Simulation summary

amorphous InGaZnO4 of low density (4.75 g/cm³), O atom (bonded to 1 In, 1 Ga and 1 Zn; 3.10 Å from the defect) at an O vacancy holding one H (charge -1; as H on metal; the missing O was bonded to 1 In, 1 Ga and 1 Zn; nearest metals In at 1.7 Å, Zn at 1.8 Å, Ga at 2.3 Å, In at 3.7 Å and In at 4.2 Å)
functional: r²SCAN
remark: such values missed their lab check; a learned potential made the glass; metals trap two of the electrons, and in HSE06 such forms are almost never as stable as charge +1
¹⁷O C_Q: -5.11 MHz
EFG asymmetry parameter η: 0.53